GaAlP₂ (space group P-4m2)
functional: PBEsol
total (electronic + ionic) dielectric constant: 11.6

ZnSiN₂ (space group R3m)
functional: PBEsol
remark: doubtful
total (electronic + ionic) dielectric constant: 10.8